Simulation summary

When the neutral point defect V_As (next to 4 In) in triclinic In5GaP4As2 in P1 (supercell size: 24 atoms, reference: pure elements) is calculated with MACE-MPA-0 (machine-learned potential), the defect formation energy is 1.95 eV.
When the neutral point defect V_Cs in vacancy-ordered double perovskite Cs2HfCl6 (supercell size: 36 atoms, reference: pure elements) is calculated with PET-OMat-S (machine-learned potential), the defect formation energy is 3.79 eV.
We ran DFT (PBEsol) on the neutral point defect Cd_Te in monoclinic Cd4S2SeTe in Pm (supercell size: 32 atoms, reference: pure elements) and found that its defect formation energy is 2.39 eV.
When the neutral point defect Al_Ca in trigonal CaAl2Si2 in P-3m1 (30-atom supercell at +1% equibiaxial strain parallel to (0001), pure elements as reservoirs) is calculated with DFT-LDA (remark: doubtful: it includes the strain energy of another functional's geometry), the defect formation energy is 3.09 eV.
When a neutral Ta-on-Nb antisite in TaNbWC3 in I4mm (30-atom cell, from the pure elements) is calculated with DFT (PBEsol) (remark: doubtful: it includes the strain energy of another functional's geometry), the defect formation energy is -0.10 eV.
We ran MACE-MPA-0 (machine-learned potential) on the neutral point defect V_Ir in cubic Ir2P in Fm-3m (24-atom host supercell, P-rich regime) and found that its defect formation energy is 0.36 eV.
When the neutral point defect W_Te (site 1 of 3) in trigonal NbWSTe3 in P3m1 (supercell size: 24 atoms, reference: pure elements) is calculated with PET-OMAD-S (machine-learned potential) (remark: doubtful: it includes the strain energy of another functional's geometry), the defect formation energy is 3.94 eV.
We ran PET-OMat-S+D3(BJ) (machine-learned potential) on the neutral point defect Se_i in trigonal ordered MoS1.5Se0.5 in P3m1 (supercell size: 24 atoms, reference: pure elements) and found that its defect formation energy is 3.02 eV.
We ran rSCAN on a neutral Mo-on-W antisite in WMoO6 in P4mm (32-atom cell, from the pure elements) (remark: doubtful: it includes the strain energy of another functional's geometry) and found that its defect formation energy is 0.70 eV.
We ran SevenNet-l3i5 (machine-learned potential) on the neutral point defect V_Zr (site 2 of 4) in monoclinic Zr6CN5 in P2/m (supercell size: 24 atoms, reference: pure elements) and found that its defect formation energy is 3.88 eV.
We ran MACE-MPA-0 (machine-learned potential) on the neutral point defect Ga_P in tetragonal ordered Ga0.5Al0.5P in P-4m2 (supercell size: 32 atoms, reference: pure elements) and found that its defect formation energy is 1.98 eV.
When the neutral point defect V_B (next to 3 As and 1 Sb) in rhombohedral B2AsSb in R3m (supercell size: 28 atoms, reference: pure elements) is calculated with PET-OMat-S (machine-learned potential), the defect formation energy is 1.12 eV.
We ran r2SCAN meta-GGA on the neutral point defect V_Cu in tetragonal CuO in P4_2/mmc (32-atom host supercell, O-rich regime) and found that its defect formation energy is 0.00 eV.
We ran SevenNet-0 (machine-learned potential) on a neutral Sc-on-Ta antisite in ScTaO4 in Cmmm (under -1.6% of biaxial strain in the (001) plane ({001} on the underlying tetragonal axes), 24-atom cell, from the pure elements) and found that its defect formation energy is 3.37 eV.
We ran DFT (PBEsol) on the neutral point defect V_Ca in cotunnite-type CaH2 in Pnma (24-atom host supercell, Ca-rich regime) (remark: doubtful: it includes the strain energy of another functional's geometry) and found that its defect formation energy is 3.86 eV.
When the neutral point defect V_Si (next to 2 Ge and 2 Si) in orthorhombic GeSi5 in Imm2 (30-atom host supercell, Si-rich regime) is calculated with PET-MAD-S 1.6 (machine-learned potential), the defect formation energy is 3.68 eV.